ωB97M-V//ωB97X-D3(BJ) gives gas-phase WOCl4(C2H4) fragmenting into WCl4(C2H4) and atomic oxygen (remark: not checked against measurements; a ground state's spin is unsure) a bond dissociation energy at 0 K of 5.69 eV.

rev-vdW-DF2//r2SCAN+rVV10 predicts that the reaction Mo(PhEt)2 → Mo(PhEt)* + PhEt* (Mo(PhEt)2 = bis(ethylbenzene)molybdenum) at a full inhibitor layer of aniline (bound by aniline → C6H6N* + ½ H2; 2.6 per nm²) on bare Mo(110) slab (surface cell area 1.54 nm²) (remark: not checked against measurements; from a constrained structure, not a true saddle; its electronic state is in doubt; the inhibitors move aside, over an unknown barrier) has an activation barrier (from the adsorbed state) of 6.42 eV.